First-principles data

* Y6CoBiSb (space group P-6), +1% biaxial strain in the (10-10) plane: r²SCAN lattice constant c 4.159 Å, mass density 6.158 g/cc, average nearest-neighbour interatomic distance 3.050 Å, d<sub>min</sub>(Sb–first shell) 3.228 Å, distance from Sb to its farthest first-shell neighbor 3.296 Å, strain perpendicular to the (10-10) plane -0.982 %
* Cr<sub>4</sub>Ta<sub>5</sub> (space group I4/mmm): LAK mean density of states in a window of roughly ±0.2 eV centred on E<sub>F</sub> 0.823 states/eV per atom
* Nb<sub>3</sub>B<sub>2</sub> (space group P4/mbm): r²SCAN ΔH<sub>f</sub> -0.72 eV atom⁻¹
* CsHg2GaTe4 (space group I222), on the lattice of CsHg2InTe4: GGA-PBEsol compression modulus 11 GPa
* Al<sub>3</sub>InN<sub>2</sub>P<sub>2</sub> (space group Cmm2): GGA-PBEsol optical reflectivity at a wavelength of 589 nm 26.38 %, optical constant n at 589 nm 3.049, extinction coefficient k at 589 nm 0.413, optical constant n at 193 nm 2.220, extinction coefficient k at 193 nm 2.319
* defect chalcopyrite HgGa2Se4 (space group I-4), +2% uniaxial strain along [001]: r²SCAN conduction-band effective mass 0.14 m0
* Cd<sub>3</sub>Au<sub>8</sub> (space group C2/m): PET-OMat-S (machine-learned potential) ΔH<sub>f</sub> -0.14 eV atom⁻¹
* BaCuO2 (space group Cmmm), +1.6% uniaxial strain along [010], other dimensions held: HSE strain energy per atom 3.016 meV per atom, σ (uniaxial, tension positive) 3.901 GPa